| formula | symmetry | case | method | result |
|---|---|---|---|---|
| 3C-gallium monophosphide | - | neutral gallium monovacancy (V_{Ga}), supercell size: 32 atoms, chemical potential limit: P-rich | MACE-MPA-0+D3(BJ) (machine-learned potential) | E_form 1.84 eV |
| monoclinic ScYO3 | C2/m, #12 | (100) face, 17.5 Å thick layer | LDA | electron affinity (EA) 2.47 eV |
| triclinic Li5CuNb2S8 | P1, #1 | dopants on nearby sites | r²SCAN | minimum distance between the two copper atoms 3.981 angstrom |
| monoclinic K4Na4AsPCl2 | Pm, #6 | neutral chlorine monovacancy (V_{Cl}) (site 2 of 2), simulation box of 24 atoms | SCAN | calculated largest E_g near the Fermi energy 0.345 eV; calculated HOMO-LUMO energy gap ΔE_HL 0.000 eV |